Calculated properties

H2/ScSi(010) (Sc/Si-terminated, axis convention c < a < b) by rev-vdW-DF2 → shortest H–Sc bond length between adsorbate and surface 2.28 Å, length of the H–H bond in the adsorbed state 0.78 Å